First-principles data

* Sn3CuO4 (space group Amm2): rVV10 enthalpy of formation -1.19 eV atom⁻¹
* ordered Sn0.1875Ge0.75Si0.0625 (space group R3m): optPBE-vdW (remark: doubtful: it includes the strain energy of another functional's geometry) enthalpy of formation 0.06 eV atom⁻¹